Formula; Space group; Functional; Net moment [μB/atom]
cubic Ba2FeNbO6; Fm-3m; HSE06; 0.50